rhombohedral Ga7P6As (R3m), [0001], [1-100] shear strain component = +4.5% by DFT (PBE) → electron band mass 0.18 m_0
tetragonal CdHfAs2O8 (I-4m2), under biaxial strain of -1.6% in the (001) plane by CHGNet 0.3.0 (machine-learned potential) → energy difference ΔE with respect to the unstrained lattice 3.358 meV per atom, average in-plane stress (σ_xx + σ_yy)/2 (tensile > 0) -2.923 GPa
Hf2NbO6 (P-3m1), +3% biaxial strain in the (0001) plane, other dimensions held by DFT (r2SCAN) (remark: doubtful: the average over energy may be far from the value at the Fermi level itself, and can even change the other way) → near-Fermi-level density of states (DOS, window half-width ≈ 0.2 eV) 0.751 states/eV per atom
CaCu5-type SrCu5 (P6/mmm) by PET-OMAD-S (machine-learned potential) → lowest Γ-point phonon frequency excluding acoustic modes (imaginary reported as negative) 74.79 1/cm